Relaxed structures from a DFT study of CH3CHCHC adsorbed on Si/Ti-terminated C54-TiSi2(131) (axes a < b < c)

They can include metastable forms and reference structures, such as a clean host or a free molecule. Learned potentials proposed many of the starting structures, and made any amorphous part.

A slab (C4H5Si48Ti24), relaxed in rev-vdW-DF2 with the first 36 atoms held:
81
Lattice="11.2998 0 0 -0.3276 9.7828 0 0 0 25" pbc="T T F"
Ti 2.534 0.134 6.02
Si -0.004 1.211 6
Si 8.731 2.317 6.04
Ti 6.192 3.394 6.02
Si 3.653 4.472 6
Si 1.088 5.578 6.04
Ti 9.849 6.655 6.02
Si 7.311 7.733 6
Si 4.746 8.839 6.04
Si 6.667 0.95 6.575
Si 4.103 2.057 6.615
Ti 1.564 3.134 6.596
Si 10.325 4.211 6.575
Si 7.76 5.317 6.615
Ti 5.221 6.395 6.596
Si 2.682 7.472 6.575
Si 0.117 8.578 6.615
Ti 8.879 9.656 6.596
Si 4.083 0.167 8.302
Si 1.518 1.274 8.342
Ti 10.279 2.351 8.322
Si 7.74 3.428 8.302
Si 5.175 4.535 8.342
Ti 2.636 5.612 8.322
Si 0.098 6.689 8.302
Si 8.832 7.796 8.342
Ti 6.294 8.873 8.322
Si 8.189 1.013 8.918
Ti 5.651 2.09 8.898
Si 3.112 3.168 8.878
Si 0.547 4.274 8.918
Ti 9.308 5.351 8.898
Si 6.769 6.428 8.878
Si 4.204 7.535 8.918
Ti 1.666 8.612 8.898
Si 10.427 9.69 8.878
Si 0.517 2.384 10.62
Si 4.175 5.643 10.614
Si 7.821 8.913 10.626
Si 5.597 0.257 10.677
Ti 3.041 1.327 10.679
Si 9.264 3.505 10.659
Ti 6.697 4.582 10.654
Si 1.618 6.78 10.675
Ti 10.357 7.856 10.685
Ti 9.721 1.031 11.219
Si 7.222 2.143 11.18
Ti 2.086 4.303 11.223
Si 10.878 5.406 11.189
Ti 5.736 7.564 11.205
Si 3.237 8.675 11.18
Si 4.606 3.262 11.289
Si 8.246 6.531 11.272
Si 0.619 9.779 11.3
Si 8.278 4.529 12.783
Ti 7.138 0.277 12.879
Si 4.684 1.271 12.899
Si 2.01 2.442 12.942
Ti 3.192 6.816 12.869
Si 0.69 7.809 12.928
Ti 10.785 3.602 13.009
Si 5.667 5.734 12.993
Si 9.291 8.981 12.989
Ti 6.21 3.249 13.448
Si 11.26 1.038 13.498
Si 8.734 2.11 13.533
Si 3.7 4.307 13.495
Si 1.301 5.378 13.492
Ti 9.844 6.441 13.533
Si 7.274 7.58 13.495
Si 4.788 8.625 13.543
Ti 2.224 9.781 13.459
C 11.122 4.941 14.534
H 8.669 5.449 15.519
C 10.768 5.802 15.615
C 9.448 6.132 15.893
H 0.248 6.392 16.123
H 8.134 7.679 16.637
C 9.036 7.126 16.938
H 9.835 7.858 17.128
H 8.806 6.621 17.892

A slab (C4H5Si48Ti24), relaxed in rev-vdW-DF2 with the first 36 atoms held:
81
Lattice="11.2998 0 0 -0.3276 9.7828 0 0 0 25" pbc="T T F"
Ti 2.534 0.134 6.02
Si -0.004 1.211 6
Si 8.731 2.317 6.04
Ti 6.192 3.394 6.02
Si 3.653 4.472 6
Si 1.088 5.578 6.04
Ti 9.849 6.655 6.02
Si 7.311 7.733 6
Si 4.746 8.839 6.04
Si 6.667 0.95 6.575
Si 4.103 2.057 6.615
Ti 1.564 3.134 6.596
Si 10.325 4.211 6.575
Si 7.76 5.317 6.615
Ti 5.221 6.395 6.596
Si 2.682 7.472 6.575
Si 0.117 8.578 6.615
Ti 8.879 9.656 6.596
Si 4.083 0.167 8.302
Si 1.518 1.274 8.342
Ti 10.279 2.351 8.322
Si 7.74 3.428 8.302
Si 5.175 4.535 8.342
Ti 2.636 5.612 8.322
Si 0.098 6.689 8.302
Si 8.832 7.796 8.342
Ti 6.294 8.873 8.322
Si 8.189 1.013 8.918
Ti 5.651 2.09 8.898
Si 3.112 3.168 8.878
Si 0.547 4.274 8.918
Ti 9.308 5.351 8.898
Si 6.769 6.428 8.878
Si 4.204 7.535 8.918
Ti 1.666 8.612 8.898
Si 10.427 9.69 8.878
Si 0.53 2.401 10.617
Si 4.179 5.656 10.617
Si 5.608 0.239 10.676
Ti 3.039 1.325 10.651
Si 9.27 3.523 10.688
Ti 6.709 4.585 10.688
Si 1.603 6.775 10.668
Ti 10.347 7.85 10.679
Si 7.805 8.908 10.662
Ti 9.759 1.036 11.14
Si 7.235 2.147 11.153
Ti 2.094 4.311 11.222
Si 10.879 5.418 11.189
Si 8.274 6.498 11.245
Si 3.211 8.66 11.156
Si 0.944 0.004 11.263
Si 4.6 3.276 11.268
Ti 5.722 7.554 11.334
Si 4.589 1.27 12.761
Ti 10.829 3.563 12.881
Si 8.329 4.544 12.95
Ti 3.165 6.786 12.862
Si 0.692 7.805 12.895
Si 9.284 9.013 12.934
Ti 7.091 0.408 12.989
Si 2.007 2.465 12.978
Si 5.667 5.638 13.014
Ti 2.51 0 13.423
Si -0.018 1.051 13.448
Si 8.889 2.089 13.392
Ti 9.852 6.544 13.442
Ti 6.252 3.103 13.508
Si 3.594 4.319 13.526
Si 1.104 5.411 13.542
Si 7.309 7.477 13.686
Si 4.621 8.683 13.659
C 6.247 8.755 14.617
C 6.309 1.385 15.215
C 7.054 0.136 15.256
H 5.219 1.25 15.312
H 6.891 3.581 15.403
H 8.037 0.14 15.746
C 6.83 2.588 15.966
H 7.867 2.445 16.303
H 6.188 2.836 16.824

A slab (C4H5Si48Ti24), relaxed in rev-vdW-DF2 with the first 36 atoms held:
81
Lattice="11.2998 0 0 -0.3276 9.7828 0 0 0 25" pbc="T T F"
Ti 2.534 0.134 6.02
Si -0.004 1.211 6
Si 8.731 2.317 6.04
Ti 6.192 3.394 6.02
Si 3.653 4.472 6
Si 1.088 5.578 6.04
Ti 9.849 6.655 6.02
Si 7.311 7.733 6
Si 4.746 8.839 6.04
Si 6.667 0.95 6.575
Si 4.103 2.057 6.615
Ti 1.564 3.134 6.596
Si 10.325 4.211 6.575
Si 7.76 5.317 6.615
Ti 5.221 6.395 6.596
Si 2.682 7.472 6.575
Si 0.117 8.578 6.615
Ti 8.879 9.656 6.596
Si 4.083 0.167 8.302
Si 1.518 1.274 8.342
Ti 10.279 2.351 8.322
Si 7.74 3.428 8.302
Si 5.175 4.535 8.342
Ti 2.636 5.612 8.322
Si 0.098 6.689 8.302
Si 8.832 7.796 8.342
Ti 6.294 8.873 8.322
Si 8.189 1.013 8.918
Ti 5.651 2.09 8.898
Si 3.112 3.168 8.878
Si 0.547 4.274 8.918
Ti 9.308 5.351 8.898
Si 6.769 6.428 8.878
Si 4.204 7.535 8.918
Ti 1.666 8.612 8.898
Si 10.427 9.69 8.878
Si 0.506 2.389 10.629
Si 4.177 5.65 10.612
Si 7.824 8.9 10.616
Si 5.602 0.255 10.667
Ti 3.042 1.334 10.671
Si 9.256 3.515 10.678
Ti 6.703 4.582 10.674
Si 1.611 6.765 10.662
Ti 10.353 7.845 10.662
Ti 9.72 1.036 11.205
Si 7.225 2.147 11.179
Ti 2.079 4.289 11.223
Si 10.878 5.403 11.182
Si 3.23 8.671 11.194
Si 0.937 0.008 11.27
Si 4.6 3.272 11.28
Si 8.259 6.521 11.29
Ti 5.728 7.574 11.268
Si 0.645 7.801 12.818
Ti 7.162 0.284 12.876
Si 4.672 1.303 12.866
Ti 10.793 3.537 12.883
Si 8.34 4.533 12.899
Si 5.675 5.688 12.946
Si 1.983 2.445 12.992
Ti 3.156 6.823 12.966
Si 9.314 8.989 12.987
Si 11.237 1.058 13.499
Si 8.762 2.099 13.537
Ti 6.212 3.254 13.454
Si 3.622 4.277 13.499
Si 1.094 5.37 13.526
Ti 9.871 6.509 13.451
Si 7.35 7.56 13.499
Ti 2.23 9.717 13.523
Si 4.869 8.718 13.57
C 3.422 8.14 14.535
H 3.653 0.904 15.589
C 2.642 8.664 15.61
C 2.859 0.223 15.935
H 1.895 7.987 16.055
H 1.462 1.729 16.604
C 1.893 0.774 16.938
H 1.066 0.072 17.124
H 2.398 0.966 17.901

A slab (C4H5Si48Ti24), relaxed in rev-vdW-DF2 with the first 36 atoms held:
81
Lattice="11.2998 0 0 -0.3276 9.7828 0 0 0 25" pbc="T T F"
Ti 2.534 0.134 6.02
Si -0.004 1.211 6
Si 8.731 2.317 6.04
Ti 6.192 3.394 6.02
Si 3.653 4.472 6
Si 1.088 5.578 6.04
Ti 9.849 6.655 6.02
Si 7.311 7.733 6
Si 4.746 8.839 6.04
Si 6.667 0.95 6.575
Si 4.103 2.057 6.615
Ti 1.564 3.134 6.596
Si 10.325 4.211 6.575
Si 7.76 5.317 6.615
Ti 5.221 6.395 6.596
Si 2.682 7.472 6.575
Si 0.117 8.578 6.615
Ti 8.879 9.656 6.596
Si 4.083 0.167 8.302
Si 1.518 1.274 8.342
Ti 10.279 2.351 8.322
Si 7.74 3.428 8.302
Si 5.175 4.535 8.342
Ti 2.636 5.612 8.322
Si 0.098 6.689 8.302
Si 8.832 7.796 8.342
Ti 6.294 8.873 8.322
Si 8.189 1.013 8.918
Ti 5.651 2.09 8.898
Si 3.112 3.168 8.878
Si 0.547 4.274 8.918
Ti 9.308 5.351 8.898
Si 6.769 6.428 8.878
Si 4.204 7.535 8.918
Ti 1.666 8.612 8.898
Si 10.427 9.69 8.878
Si 0.508 2.384 10.646
Si 4.185 5.661 10.611
Si 7.816 8.904 10.593
Si 5.58 0.264 10.679
Ti 3.045 1.321 10.662
Si 9.261 3.516 10.691
Ti 6.719 4.587 10.684
Si 1.61 6.79 10.683
Ti 10.356 7.832 10.668
Ti 9.714 1.037 11.23
Si 7.22 2.136 11.171
Ti 2.093 4.334 11.179
Si 10.885 5.382 11.185
Ti 5.737 7.578 11.236
Si 3.239 8.675 11.186
Si 4.623 3.264 11.252
Si 8.258 6.522 11.313
Si 0.618 9.766 11.251
Si 2.165 2.53 12.828
Ti 7.114 0.26 12.873
Ti 10.86 3.488 12.941
Ti 3.162 6.809 12.875
Si 0.689 7.817 12.91
Si 9.233 8.859 12.927
Si 4.659 1.305 12.951
Si 8.364 4.534 12.96
Si 5.657 5.719 12.952
Ti 6.197 3.268 13.422
Ti 2.501 0.054 13.518
Si 3.638 4.375 13.525
Si 1.13 5.393 13.488
Ti 9.898 6.479 13.46
Si 4.709 8.687 13.512
Si 10.728 0.976 13.643
Si 8.631 2.168 13.578
Si 7.23 7.58 13.577
C 1.054 1.736 14.119
C 1.804 1.494 15.343
H 0.913 9.237 15.554
H 2.46 2.293 15.718
C 1.947 0.236 15.886
H 3.026 8.749 16.92
C 2.485 9.695 17.066
H 3.551 0.708 17.244
H 1.876 9.586 17.979

A slab (C4H5Si48Ti24), relaxed in rev-vdW-DF2 with the first 36 atoms held:
81
Lattice="11.2998 0 0 -0.3276 9.7828 0 0 0 25" pbc="T T F"
Ti 2.534 0.134 6.02
Si -0.004 1.211 6
Si 8.731 2.317 6.04
Ti 6.192 3.394 6.02
Si 3.653 4.472 6
Si 1.088 5.578 6.04
Ti 9.849 6.655 6.02
Si 7.311 7.733 6
Si 4.746 8.839 6.04
Si 6.667 0.95 6.575
Si 4.103 2.057 6.615
Ti 1.564 3.134 6.596
Si 10.325 4.211 6.575
Si 7.76 5.317 6.615
Ti 5.221 6.395 6.596
Si 2.682 7.472 6.575
Si 0.117 8.578 6.615
Ti 8.879 9.656 6.596
Si 4.083 0.167 8.302
Si 1.518 1.274 8.342
Ti 10.279 2.351 8.322
Si 7.74 3.428 8.302
Si 5.175 4.535 8.342
Ti 2.636 5.612 8.322
Si 0.098 6.689 8.302
Si 8.832 7.796 8.342
Ti 6.294 8.873 8.322
Si 8.189 1.013 8.918
Ti 5.651 2.09 8.898
Si 3.112 3.168 8.878
Si 0.547 4.274 8.918
Ti 9.308 5.351 8.898
Si 6.769 6.428 8.878
Si 4.204 7.535 8.918
Ti 1.666 8.612 8.898
Si 10.427 9.69 8.878
Si 4.174 5.659 10.607
Si 7.815 8.901 10.592
Si 5.586 0.255 10.665
Ti 3.046 1.327 10.668
Si 0.51 2.378 10.661
Si 9.264 3.522 10.692
Ti 6.716 4.59 10.68
Si 1.612 6.785 10.691
Ti 10.358 7.84 10.673
Ti 9.709 1.037 11.206
Si 7.225 2.143 11.161
Ti 2.088 4.315 11.214
Si 10.884 5.395 11.184
Ti 5.737 7.571 11.23
Si 3.24 8.672 11.184
Si 4.616 3.277 11.25
Si 8.258 6.524 11.302
Si 0.638 9.759 11.269
Ti 7.126 0.265 12.865
Si 4.692 1.29 12.865
Si 2.184 2.513 12.922
Ti 10.837 3.53 12.935
Si 8.353 4.547 12.946
Ti 3.167 6.807 12.877
Si 9.243 8.87 12.931
Si 5.658 5.718 12.952
Si 0.69 7.838 12.977
Ti 6.198 3.267 13.412
Ti 2.571 0.02 13.521
Si 1.13 5.412 13.497
Ti 9.897 6.486 13.459
Si 4.737 8.673 13.521
Si 10.703 1.023 13.573
Si 8.618 2.192 13.577
Si 3.649 4.373 13.554
Si 7.23 7.582 13.56
C 1.071 1.635 14.152
C 1.516 1.102 15.424
H 3.577 1.649 15.382
C 2.825 0.997 15.843
H 0.768 0.545 16.009
H 3.83 9.455 16.906
C 3.241 0.256 17.078
H 2.127 9.35 17.419
H 3.457 0.961 17.898
